Computed values

| formula | space group | measured | functional | ΔEf [eV per atom] |
|---|---|---|---|---|
| phosgenite (Pb₂(CO₃)Cl₂) | - | - | r2SCAN+rVV10 | -1.5 |
| Hg3GaSn2F9 | P-1 | - | DFT (r2SCAN) | -2.1 |
| Tl₂SeI₂Br₄ | No. 87 | - | r2SCAN+rVV10 | -0.5 |
| NaGeI₃ | No. 1 | - | r2SCAN+rVV10 | -0.7 |
| tetragonal BiOCl | No. 129 | formation enthalpy = -369 kJ/mol, or -1.27 eV/atom (tetragonal) | r2SCAN+D3 | -1.5 |
| BiB₃O₆ | No. 5 | - | r2SCAN+rVV10 | -2.3 |
| NaIr₃O₉ (sodium iridium oxide) | No. 164 | - | DFT (r2SCAN) | -0.6 |
| MgRh6As4 | R-3m | - | DFT (r2SCAN) | -0.4 |
| PaCoC₂ (protactinium cobalt carbide) | No. 38 | - | DFT (r2SCAN) | -0.2 |
| NaAsS₂ | No. 14 | - | r2SCAN+rVV10 | -0.7 |
| Os2HfSn | Fm-3m | - | DFT-PBE | -0.2 |
| CsPCl₆ | No. 148 | - | r2SCAN+rVV10 | -1.2 |
| KRu2As2 | I4/mmm | - | r2SCAN+rVV10 | -0.5 |
| Ta₂TcSbS₆ | No. 38 | - | optB86b-vdW | -0.9 |
| BaCaSe | P4/nmm | - | DFT (r2SCAN) | -1.5 |
| BPS4 | I222 | - | optB86b-vdW | -0.3 |
| Li₅NdB₁₆O₂₈ | No. 1 | - | DFT (r2SCAN) | -2.6 |
| Lu4ReRu | P4/mmm | - | DFT (r2SCAN) | -0.2 |
| ScBC | No. 187 | - | r2SCAN+rVV10 | -0.7 |
| intermetallic Cs₂Au | No. 63 | - | DFT (r2SCAN) | -0.2 |
| YAgCdP₂ (yttrium silver cadmium phosphide) | No. 156 | - | r2SCAN+rVV10 | -0.8 |
| BaPo(BO₃)₂ | No. 148 | - | DFT (r2SCAN) | -2.3 |
| intermetallic CaCu₂Au₃ | No. 191 | - | DFT (r2SCAN) | -0.3 |
| KAuTe | P63/mmc | - | HSE06+D3 | -0.7 |